Calculated properties

Calculations on LaP (P63/mmc) (temperature: 900, bands: hse06, carriers: electrons, doping: 19) with AMSET without the carriers' screening of phonons (r2SCAN's bands fitted to HSE06's, with spin-orbit coupling) yield a mobility of electrons at 900 K by AMSET of 36 cm²/(V s), a mobility of electrons at 900 K by AMSET along the second-best axis of 45 cm²/(V s), a share of polar phonons in the pure crystal's scattering of electrons at 900 K of 95 %, a rate at which polar phonons scatter electrons in the pure crystal at 900 K of 139.0 per ps, a mobility with 10¹⁹ electrons per cm³ at 900 K by AMSET of 35 cm²/(V s) and a conductivity with 10¹⁹ electrons per cm³ at 900 K by AMSET of 178 S/cm.